First-principles data

crystal & space group & case & theory & result \\
\hline
NbSeS & Pm & - & r²SCAN+D3(BJ) & mean density of states in a window of roughly ±0.4 eV centred on E$_{F}$ 0.659 states/eV per atom; maximum zone-centre phonon frequency ω$_{max}$ of the modelled cell 357.3 cm⁻¹ \\
Rh$_{3}$NiAl$_{2}$ & P4/mmm & - & DFT (LDA) & mean density of states in a window of roughly ±0.4 eV centred on E$_{F}$ 0.915 states/eV per atom; electron spin polarization in an energy window around E$_{F}$ -43.43 %; highest spin moment of any atom 0.845 Bohr magnetons \\
Nb$_{3}$Ru & C2/m & - & BEEF-vdW & mean density of states in a window of roughly ±0.4 eV centred on E$_{F}$ 0.681 states/eV per atom \\
Ag$_{3}$SbO$_{4}$ & P$\bar{4}$3n & -1% uniaxial strain along [110] & optB88-vdW & mean density of states in a window of roughly ±0.4 eV centred on E$_{F}$ 0.413 states/eV per atom \\
HfZn & Pm$\bar{3}$m & - & PBEsol+SOC & mean density of states in a window of roughly ±0.4 eV centred on E$_{F}$ 0.458 states/eV per atom \\
ScCoPtAg & Pmmm & - & hybrid DFT (HSE06) & mean density of states in a window of roughly ±0.4 eV centred on E$_{F}$ 0.415 states/eV per atom; electron spin polarization in an energy window around E$_{F}$ -13.70 %; highest spin moment of any atom 1.980 Bohr magnetons \\
Hf3ZrGe4 & Cm & - & rev-vdW-DF2 & mean density of states in a window of roughly ±0.4 eV centred on E$_{F}$ 0.364 states/eV per atom \\
Hf$_{2}$Zr$_{3}$MoN$_{6}$ & P$\bar{6}$2m & - & TM & mean density of states in a window of roughly ±0.4 eV centred on E$_{F}$ 0.370 states/eV per atom \\
NbMo$_{3}$ & P4/mmm & - & DFT (r2SCAN) & mean density of states in a window of roughly ±0.4 eV centred on E$_{F}$ 0.509 states/eV per atom; maximum zone-centre phonon frequency ω$_{max}$ of the modelled cell 273.2 cm⁻¹ \\
Pb$_{7}$Ge$_{4}$Si & P3m1 & on the lattice of Sn7Ge4Si & DFT-PBEsol & mean density of states in a window of roughly ±0.4 eV centred on E$_{F}$ 0.293 states/eV per atom \\
Sr$_{2}$Au$_{4}$ZnAgAl$_{4}$ & C2/m & at 2 GPa & r²SCAN+D4 & mean density of states in a window of roughly ±0.4 eV centred on E$_{F}$ 0.300 states/eV per atom \\
Y$_{6}$Pt$_{3}$Al$_{2}$Ga & C2 & - & HSE03 & mean density of states in a window of roughly ±0.4 eV centred on E$_{F}$ 0.677 states/eV per atom \\
Nb$_{3}$CuAu$_{2}$Zn$_{6}$ & Cmmm & - & DFT (LDA) & mean density of states in a window of roughly ±0.4 eV centred on E$_{F}$ 0.412 states/eV per atom \\
As$_{5}$P$_{3}$ & P3m1 & - & DFT (r2SCAN) & mean density of states in a window of roughly ±0.4 eV centred on E$_{F}$ 0.124 states/eV per atom \\
BaCa3Zn4Ge4 & C2/m & - & DFT (r2SCAN) & mean density of states in a window of roughly ±0.4 eV centred on E$_{F}$ 0.196 states/eV per atom; maximum zone-centre phonon frequency ω$_{max}$ of the modelled cell 235.9 cm⁻¹; alloy formation enthalpy from the P63/mmc parent compounds BaZnGe and CaZnGe 18.54 meV atom⁻¹ \\
Ti$_{4}$SiC$_{3}$ & Pm$\bar{3}$m & - & hybrid DFT (HSE06) & mean density of states in a window of roughly ±0.4 eV centred on E$_{F}$ 0.113 states/eV per atom; G$_{VRH}$ 138.7 GPa; Young's modulus (Voigt–Reuss–Hill average) 341.6 GPa; maximum zone-centre phonon frequency ω$_{max}$ of the modelled cell 654.6 cm⁻¹; alloy formation enthalpy from the Fm$\bar{3}$m parent compounds TiC and TiSi 391.4 meV atom⁻¹; Poisson's ratio (Voigt–Reuss–Hill average) 0.232 \\
ordered CGe$_{0.5}$Si$_{2.5}$ & Pmm2 & - & HISS & mean density of states in a window of roughly ±0.4 eV centred on E$_{F}$ 0.014 states/eV per atom; maximum zone-centre phonon frequency ω$_{max}$ of the modelled cell 866.5 cm⁻¹ \\
Ag$_{10}$PtAu & Fmmm & - & SOGGA & mean density of states in a window of roughly ±0.4 eV centred on E$_{F}$ 0.277 states/eV per atom \\
Zr6CN5 & P-3m1 & on the lattice of Ti6CN5 & hybrid DFT (HSE06) & mean density of states in a window of roughly ±0.4 eV centred on E$_{F}$ 0.211 states/eV per atom \\
CaFeC & P4/nmm & - & WC & mean density of states in a window of roughly ±0.4 eV centred on E$_{F}$ 0.696 states/eV per atom \\
HfTiMoPt & I4/mmm & - & AM05 & mean density of states in a window of roughly ±0.4 eV centred on E$_{F}$ 0.674 states/eV per atom; alloy formation enthalpy from the P4/mmm parent compounds Hf$_{2}$MoPt and Ti$_{2}$MoPt 25.19 meV atom⁻¹ \\
In6S2Se2Te5 & C2/m & on the lattice of Sb6S2Se2Te5 & vdW-DF-cx & mean density of states in a window of roughly ±0.4 eV centred on E$_{F}$ 0.304 states/eV per atom \\
Mo$_{4}$Cr & P$\bar{1}$ & - & HSEsol & mean density of states in a window of roughly ±0.4 eV centred on E$_{F}$ 0.487 states/eV per atom \\
GeSi$_{4}$C & Cm & - & DFT-PBEsol & mean density of states in a window of roughly ±0.4 eV centred on E$_{F}$ 0.151 states/eV per atom \\